Calculated properties

crystal  space group  case  method  calculated Eg [eV]
GeSi5C5Sn  R3  -  RPBE  1.6
ordered Co2Hf0.5Zr0.5Si2  Cmmm  at 5 GPa  LAK  0.0
ordered Cd0.5Hg0.5S0.5Te0.5  R3m  +1.5% shear strain between [1-100] and [0001]  r2SCAN+rVV10  0.0
Tl2ClI  Amm2  -1.5% uniaxial strain along [100]  HSE06  2.2
HfSSe  P-3m1  -  HSE06@PBE  0.9
ordered Cs3OBr0.5I0.5  P4/mmm  -  PBE+D3(BJ)  0.2
Au3Ag3Sn2  Pmm2  at 2.5 GPa  revPBE  0.0
Sr2OCl2  Cmmm  at 3 GPa  GLLB-SC  6.9